DFT results

formula  space group  case  method  volume [Å³ per atom]
CaCoO2  P4/mmm  -0.8% uniaxial strain along [100]  rigid-ion Morse (force field)  12.2